Simulation summary

harmonic transition-state theory on r2SCAN+rVV10//rev-vdW-DF2 gives the reaction N2* → 2 N* on Mo(110) precovered with 7.1 NH per nm² (1.12 nm² cell) (remark: the same calculation in rev-vdW-DF2 missed its lab check on clean surfaces' barriers; the layer has a lower arrangement that the search missed; the layer rearranges into a higher form than its reference, and a lower one may exist; the search may have missed a lower arrangement of the layer; any barrier to entering the layer is left out) a log10(reaction probability per collision from the gas) at 300 °C, site blocking by the layer ignored of -0.1.
r2SCAN predicts that Pd on Si's site in α-quartz SiO2 (space group P3221) (net spin 1 μB at charge -1 and 0 μB at charge -2, in a metastable form at charge -2) (remark: a lower state was found) has a mass-weighted lattice relaxation ΔQ between the -1 and -2 charge states of 9.64 amu^½ Å and a largest atom displacement on changing charge state, -1/-2 of 1.11 Å.
rev-vdW-DF2 predicts that the band of the antisymmetric deformation of CH3 bonded to Si (2 modes per cell) at the reacting site after the step N-H* + SiMe2(NMe2)2 → N-SiMe(NMe2)2* + CH4 on β-Si3N4(0001) with 6.0 NH2/nm² and 6.0 NH/nm² (cell covering 1.5 square nanometres) (remark: not checked against measurements; the product may have lower forms) has an out-of-plane IR intensity per cell of 1.6 km/mol.
B3LYP-D4/C-PCM gives the second intermediate in the aqueous cleavage of the Si-O bond of SiF3-OSi(OSiH3)3 (a cluster model of SiO2) by HF (3 further explicit waters, etchant at 1 mol/L, associative path; at this point: adduct) a Si–O distance to the leaving group of 1.795 Å.
transition-state theory on rev-vdW-DF2//r2SCAN+rVV10 gives the reaction O-H* + HfI4 → O-HfI3* + HI at a full inhibitor layer of bis(dimethylamino)dimethylsilane (bound by SiMe2(NMe2)2 + H* → SiC4H12N* + C2H7N; 1.7 per nm²), less one molecule per cell, on a-HfO2 with an OH site density of 6.7 sites/nm² (1.19 nm² surface unit cell, gas-phase pressure of 10 Pa) (remark: not checked against measurements; from a constrained structure, not a true saddle; one patch of a glass that a learned potential made; other bonds change too; the top may be a constrained point on the way into the layer; with estimated vibrations) a log10(net TOF / s⁻¹) at 150 °C, without competing reactions of 4.0, a log10(net TOF / s⁻¹) at 250 °C, without competing reactions of 3.9 and a log10(net TOF / s⁻¹) at 350 °C, without competing reactions of 3.5.
r2SCAN gives an O atom (bonded to 2 Ga and 1 Zn; 3.03 Å from the defect) at an O vacancy (charge 0; the missing O was bonded to 1 Ga and 2 Zn; nearest metals Zn at 1.6 Å, Ga at 1.7 Å, Zn at 1.8 Å, Zn at 2.7 Å and Zn at 3.3 Å) in amorphous InGaZnO4 (remark: not checked against measurements; a learned potential made the glass; with the core hole its sign may differ) an O 1s BE shift (initial state only) vs. mean O BE of the defect-free film of 0.02 eV and an initial-state oxygen 1s core-electron binding energy minus that of the same atom without the defect of 0.13 eV.
r2SCAN+rVV10 gives the reaction AsH3(g) + H* → AsH2* + H2(g) (exchange with a surface group; the two bonds swap partners) at a surface Si atom that is rebonded to a step on H-terminated Si(001)-(2×1) with rebonded SB steps (cell cross-section 4.73 nm² parallel to the surface) (remark: not checked against measurements) a pre-reaction adsorption energy, negative when bound of -0.25 eV, a reaction energy with both reactants and products at infinite separation of -0.40 eV, a reaction energy ΔE, separated reactants → adsorbed products (before desorption) of -0.44 eV and an E_des (product) of 0.04 eV.
r2SCAN+rVV10 predicts that a short-circuited Rh(110)/Hf0.5Zr0.5O2(001)/Rh(110) capacitor with a polar Pca2_1 film (8 cation planes thick, ordered alloy, fcc Rh strained to fit the film, abrupt single-domain model, polarization counted from cubic fluorite, polarized from bottom to top, with one O vacancy in the outermost layer at the top interface, one per 79 Å², neutral cell, planes counted from the interface that the polarization points away from) (remark: not checked against measurements) has a band shift ΔE in cation layer 1 (defective minus pristine, Fermi levels aligned) of -0.07 eV, a band shift ΔE in cation layer 2 (defective minus pristine, Fermi levels aligned) of -0.10 eV, a band shift ΔE in cation layer 3 (defective minus pristine, Fermi levels aligned) of -0.15 eV, a band shift ΔE in cation layer 4 (defective minus pristine, Fermi levels aligned) of -0.20 eV, a band shift ΔE in cation layer 5 (defective minus pristine, Fermi levels aligned) of -0.24 eV and a band shift ΔE in cation layer 6 (defective minus pristine, Fermi levels aligned) of -0.28 eV.
r2SCAN-D4/SMD//B3LYP-D4 gives the aqueous cleavage of the Si-N bond of SiF2-NH in the ring SiF2NH(SiH2NH)2 (a cluster model of silicon nitride) by HF with H3O⁺ (3 further explicit waters, etchant at 1 mol/L, its parts already together, associative path) (remark: this method missed its lab check; the change with temperature is unreliable; rough, as its top isn't a saddle; ωB97M-V's Si-N barriers are far below those from measured etch rates) a log₁₀(k_TST/s⁻¹) per bond (80 °C, [preassociated etchant] = 1 M) of 6.9.
r2SCAN+rVV10 gives a shorted SrMoO3(001)/KNbO3(001)/SrMoO3(001) MFM stack (tetragonal P4mm ferroelectric, MoO2 electrode termination) (17 cation planes thick, ending in KO, cubic perovskite SrMoO3 strained to fit the film, abrupt single-domain model, planes counted from the interface that the polarization points away from) (remark: not checked against measurements) a DOS at the Fermi level in cation layer 13 of 0.0029 per eV per cation, a DOS at the Fermi level in cation layer 14 of 0.25 per eV per cation, a DOS at the Fermi level in cation layer 15 of 0.0041 per eV per cation, a DOS at the Fermi level in cation layer 16 of 0.29 per eV per cation and a DOS at the Fermi level in cation layer 17 of 0.0092 per eV per cation.
rev-vdW-DF2 gives Ta(110) with adsorbed Si2H6 and no other surface species or termination layer (coverage 0.81 per nm², reacted: split into Si2H2 (on Ta) and 4 × H (on Ta), 4 Si-H bonds opened) a shortest Si_ads–Ta_surf bond distance of 2.54 Å.
r2SCAN gives a-Ga-Zn-O (Ga:Zn = 1:2) containing an O_i defect (charge -2, as an oxide ion, with O bonded to Ga at 1.87 Å, Zn at 1.90 Å, Ga at 1.94 Å) (remark: a learned potential made the glass) a highest harmonic wavenumber of the defect with the host atoms frozen of 633 cm-1 and a net Bader charge of that oxygen atom of -1.32 e.
ωB97M-V//ωB97X-D3(BJ) gives the gas-phase dissociation NbCl4(NCO)⁺ → NbCl4 + NCO⁺ (remark: not checked against measurements) an energy of dissociation at 0 K of 4.60 eV.
HSE06 on r2SCAN+rVV10 geometries predicts that wurtzite AlN with Ca on 8.33% of the cation sites and Hf on 8.33% of the cation sites (stress-free, one quasi-random Al40Ca4Hf4N48 cell, lowest unconstrained path found for polarization reversal in 48 formula units) has a calculated Eg (at the transition state) of 3.90 eV.
PBEsol gives silicon atoms randomly occupying tantalum lattice sites in hexagonal tantalum disilicide (space group P6222) (5.8 defects per 100 lattice sites, i.e. 17% of the Ta sublattice) (remark: many defects may have changed form on relaxing) a root mean square deviation (RMSD) of atomic positions from the lattice sites of 0.20 Å and a largest principal strain against the perfect crystal at equal volume (in any cell, uncertain by up to 2 points) of 0.7 %.
ωB97X-D3(BJ) predicts that the gas-phase protolysis Si(CH3)3(N(CH3)2) + N2H4 → Si(CH3)3(NHNH2) + HN(CH3)2 has a molar activation entropy from infinitely separated reactants along the singlet reaction path at 1 bar and 298 K of -188.5 J/(mol K) and a zero-point energy correction to the activation enthalpy from separated reactants (singlet pathway) of -0.9 kJ/mol.
r2SCAN+rVV10 predicts that Be-doped polar orthorhombic HfO2 (Pca2₁) with Be on 3.12% of cation sites and charge-compensating vacancies on 1.56% of O sites (0 GPa, Hf31BeO63 quasirandom supercell, single configuration) (remark: not checked against measurements) has an average high-frequency dielectric constant ε∞ of 4.65.
transition-state theory on rev-vdW-DF2//r2SCAN+rVV10 gives the reaction MoF6 → MoF5* + F* at a full inhibitor layer of bis(dimethylamino)dimethylsilane (bound by SiMe2(NMe2)2 → SiC4H12N* + C2H6N*; 1.3 per nm²) on bare W(110) (1.48 nm² cell, gas at 10 Pa) (remark: not checked against measurements; an unconfirmed saddle; other bonds change too; the inhibitors move aside, over an unknown barrier; with estimated vibrations) a log10(net TOF / s⁻¹) at 250 °C, without competing reactions of 4.2, a log10(net TOF / s⁻¹) at 400 °C, without competing reactions of 4.1 and a log10(net TOF / s⁻¹) at 550 °C, without competing reactions of 4.1.
HISS gives missing O atom near the interface of amorphous Al2O3 with amorphous InGaZnO4 (depth in a-Al2O3 = 5.1 Å, relative to interface 2) (remark: one site in one model; one charge is only metastable; includes a wider rearrangement of the stack; a lower structure may be missing; the same calculation in HSE06 missed its lab check) a (+2/+1) charge transition level above the VBM of amorphous InGaZnO4 of 5.53 eV and a (+2/0) charge transition level above the VBM of amorphous InGaZnO4 of 4.66 eV.
r2SCAN predicts that the Ti-F pair (Ti on Al's site and F off-centre on a vacant Al site) in Al (space group Fm-3m) (108-site supercell, 4.34 Å apart, on lattice sites 4.88 Å apart, sharing 1 host neighbour, F beside 3 Al) has a minimum F-Al distance of 1.92 Å and an off-center displacement of F of 1.54 Å.
PBEsol with a finer k-mesh on r2SCAN+rVV10 geometries gives a short-circuited Ru(0001)/Hf0.5Zr0.5O2(111)/Ru(0001) capacitor with a polar Pca2_1 film (6 cation planes thick, ordered alloy, hcp Ru strained to fit the film, abrupt single-domain model, polarization counted from cubic fluorite, polarized from bottom to top, with one O vacancy just under cation plane 2 from the bottom (by its place in the cubic fluorite), on a site that is threefold in the bulk, one per 45 Å², neutral cell) (remark: not checked against measurements; the defect is spread over several sites) a VFE (uncorrected, relative to O2 at 0 K) of 4.75 eV.
CCSD(T) with measured sublimation enthalpies and rev-vdW-DF2's formation energy of the solid gives the reaction Ti(N(CH3)2)2Cl2(g) + 11/3 [Al(CH3)2Cl]2(g) + 9/2 H2(g) → Al3Ti(s) + 11/3 Al(CH3)Cl2(g) + 2/3 AlCl3(g) + 2 CH3NCH2(g) + 11 CH4(g) a heat of reaction at 298 K (ΔH) of 0.98 eV.
r2SCAN+rVV10 gives a slab model of the orthorhombic Pca21 ZrO2 (001) surface (free-standing, 3 cation layers) (polarized along c, with F⁻ adsorbates on the positive surface and fluorine substituted for oxygen on the negative, each at a coverage of 1 per 27 Å²) (remark: not checked against measurements) a mean d(M–O_4c) at the P⁺ surface of 2.23 Å and a mean QTAIM charge of O with 4 nearest-neighbour cations at the polarisation's positive face of -1.35 e.
ωB97M-V/C-PCM//B3LYP-D4 with no outer waters and a literature proton hydration energy predicts that the aqueous deprotonation with ligand loss [Fe(C4H4O6)(H2O)4]⁺ → [Fe(C4H3O6)(H2O)3] + H2O + H⁺ (ligand, in any protonation state: L-tartrate) (remark: the same calculation in ωB97M-V/SMD missed its lab check) has a pK_a at 25 °C of -2.7.
transition-state theory on r2SCAN+rVV10 (no better than guessing on published processes) gives the initial uptake of TaCl5 after the inhibitor butanethiol (100 Pa; a layer with a one-molecule gap in each cell wherever it stays) on clean copper (111) versus OH-terminated amorphous SiO2 (4.1 OH/nm²) (p_precursor = 10 Pa) (remark: this method missed its lab check on sticking probabilities; first steps on ideal surfaces, not a film's selectivity; one patch of a glass that a learned potential made; the limits are for a further step that takes 1 s or no time; the slab has a lower form; this approach missed its lab check on selectivity) a lower bound on the orders of magnitude by which uptake is faster on Cu(111) than on SiO2 at 250 °C of -19.2 and an orders of magnitude by which uptake on Cu(111) is faster than on SiO2 at 250 °C, upper limit of -6.9.
r2SCAN ΔSCF on r2SCAN+rVV10 geometries predicts that a Si atom (bonded to 3 H and N, and to Si and Ti of the surface) of intact adsorbed trisilylamine on bare (001) surface of C54-TiSi2 (coverage 0.64 × 10¹⁴ cm⁻²) (remark: its lab check passed, but had no case like this; the thin slab distorts; the surface is metastable, as it has a lower form; at best metastable, as a reacted form is lower; a bond of the surface opens) has a Si 2p3/2 core-level binding energy relative to EF (calibrated against one experimental peak) of 100.60 eV, a Si 2p3/2 core-level shift with respect to the substrate line of 1.62 eV, a Si 2p3/2 XPS shift due to initial-state effects, measured from the substrate's own peak of 1.02 eV and a final-state term of ΔEB(Si 2p3/2) relative to the substrate peak of 0.60 eV.
LDA on r2SCAN+rVV10 geometries gives an isolated slab with 6 metal-atom layers built from bulk P21/c Hf0.5Zr0.5O2 in the (100) orientation (alternating Hf and Zr planes, 1 O replaced by NH per 27 Å² cell on each surface) (remark: not checked against measurements) a specific surface energy (mean of both faces, relative to the crystal and free NH3 and H2O at 0 K) of 2.48 J/m2, an energy above the monoclinic bulk (space group P21/c), with NH3 and H2O referenced to the free molecules at 0 K of 707.0 meV per cation and a formation energy per NH replacing one O of the pristine slab, using NH3 and producing H2O (negative if favorable) of 0.958 eV.
r2SCAN + Landauer transport predicts that the L12 Al3Sc(111) / 11 atomic planes of Ta-terminated rock-salt TaN(111) / L12 Al3Sc(111) junction (listed from the bottom up, matched at 4:13:4 surface cells, strained by up to 2.1%, each crystal's close-packed rows turned from the last one's by 14° then 14°, the two leads twinned) (remark: this method missed its lab check on sharp joins of pure metals; an idealized interface) has a specific resistance of 4.42 fΩ m², a mean reflection coefficient for electrons of 70.4 % and a conductance per area from the Landauer formula of 0.1591 ×10¹⁵ S/m².
RPBE at r2SCAN's lattice predicts that a B substitutional on Si (B_Si) in orthorhombic disilicon dinitride oxide (space group Cmc21) (charge state -1, C1 symmetry) has a B-O bond distance at the defect site of 1.493 Å.
LAK on r2SCAN+rVV10 geometries gives 2H-WS2 (P63/mmc) substitutionally doped with arsenic to 7.7×10²⁰ cm⁻³ (2.08% of the sulfur sites) (layered crystal in bulk form, neutral dopant superlattice, r2SCAN+rVV10 cell parameters of the undoped host, SOC excluded) (remark: the same calculation in HSE06 missed its lab check) a hole Drude effective mass of 0.799 m_e and a bare free-carrier plasmon energy of 1.15 eV.
PBEsol gives the [011]-oriented step edge on the (100) face of cubic metallic rhodium (space group Fm-3m) (stepped (11 -1 1) face without reconstruction, monolayer steps, 14.7 Å terrace width, mean of the 8-coordinate Rh atoms counting bonds up to 3.20 Å) a z − z_bulk (z along the outward normal of the vicinal surface) of -0.08 Å, an average bond length change relative to bulk of -1.1 % and a centroid of the occupied d-projected DOS with respect to EF of -2.41 eV.
HSE06 predicts that Sn on Ce's site in ceria (CeO2) (space group Fm-3m) (remark: this charge state isn't settled) has a nearest-neighbour Sn–O distance, charge state +4 of 2.01 Å, a magnitude of the Sn displacement from its lattice site for defect charge +4 of 0.59 Å, a nearest-neighbour Sn–O distance, charge state +3 of 2.07 Å, a magnitude of the Sn displacement from its lattice site for defect charge +3 of 0.45 Å, a nearest-neighbour Sn–O distance, charge state +2 of 2.09 Å and a magnitude of the Sn displacement from its lattice site for defect charge +2 of 0.36 Å.